Calculated properties

r2SCAN+rVV10 predicts that Na2Cd3S6 (C2) has a formation energy per atom of -0.73 eV/atom.
r2SCAN+rVV10 predicts that alpha-magnesium silver antimonide has a crystal density of 6.36 g/cm³ and an atomization energy per atom of 2.85 eV/atom.
r2SCAN+rVV10 predicts that ScMg₃TiSb₄ (Cmc2₁, orthorhombic) has a formation energy per atom of -0.49 eV/atom.
r2SCAN+rVV10 gives Zn₃Sb₂ (trizinc diantimonide) (C2/c, monoclinic) (non-spin-polarized) an atomic volume of 23.8 Å³/atom.
r2SCAN meta-GGA gives Y2Fe2O5F2 (I41/amd) a maximum altermagnetic spin splitting of 0.46 eV, an average AM spin splitting of 0.116 eV and a stabilization energy of the best altermagnetic state over the best non-altermagnetic state of 36.1 meV per magnetic atom.
r2SCAN+U predicts that NaGa2Cr2O4 (P-3m1) has a crystal density of 5.15 g/cm³ and a Fermi-level density of states of 0.076 per eV per atom.
r2SCAN meta-GGA predicts that Ge₂NbO₆ (Pc, monoclinic) has a crystal density of 6.11 g/cm³, a decomposition energy (negative if stable) of 56 meV/atom and an atomization energy per atom of 5.60 eV/atom.
r2SCAN meta-GGA gives Ta₃O₄N (C2/m, monoclinic) a net magnetic moment μ of 0.00 Bohr magnetons per atom.
r2SCAN+U gives RbFeSiO4 (P31c) a formation energy per atom of -2.44 eV/atom.
optB86b-vdW gives Ga₂GeSi₂Te₃ (R3m, rhombohedral) a net magnetic moment μ of 0.00 Bohr magnetons per atom.
r2SCAN meta-GGA predicts that the (011) surface of Fe2Co4AlGe (Amm2) has a γ_surf of 2.15 J m-2.
r2SCAN+rVV10 predicts that PmP₂O₆Br (P2₁, monoclinic) has an atomic volume of 16.3 Å³/atom.
r2SCAN meta-GGA predicts that Sc₃NbFe₆Al₂ (P3m1, trigonal) has an atomic volume of 14.8 Å³/atom.
rev-vdW-DF2 predicts that LiSn₂As₂ (R3̄m, rhombohedral) has an atomic volume of 23.6 Å³/atom.
HSE06 fit to orders predicts that LuFe₂CrO₆ (R3, rhombohedral) (transition: Curie) has a Curie temperature TC in the mean-field approximation (energy-mapping method, HSE06) of 637 K, a paramagnetic Curie temperature θp by energy-mapping analysis with HSE06 of -675 K, a magnon bandwidth from HSE06 energy mapping of 89 meV and a Dsw (HSE06 energy mapping) of 574 meV Å².
r2SCAN meta-GGA gives CuGaO3 (C2/m) an atomic volume of 10.7 Å³/atom.